Computed values

centrosymmetric orthorhombic (Pbcn) Hf0.5Zr0.5O2 with Te dopants on 12.5% of the metal sites, unstressed, disorder represented by a single Hf14Zr14Te4O64 quasirandom cell | r2SCAN+rVV10 | average Bader charge of Te: 2.49 e | average Bader charge of Hf: 2.73 e | average Bader charge of Zr: 2.69 e | average Bader charge of O: -1.34 e
HfO2 with the monoclinic P21/c structure and 6.25% cationic substitution by Te, unstressed, disorder represented by a single Hf30Te2O64 quasirandom cell | r2SCAN+rVV10 | average Bader charge of Te: 2.49 e | average Bader charge of Hf: 2.73 e | average Bader charge of O: -1.35 e
Te-substituted ZrO2 with the tetragonal P42/nmc structure and an Te cation fraction of 6.25%, unstressed, disorder represented by a single Zr30Te2O64 quasirandom cell | r2SCAN+rVV10 | average Bader charge of Te: 2.50 e | average Bader charge of Zr: 2.69 e | average Bader charge of O: -1.34 e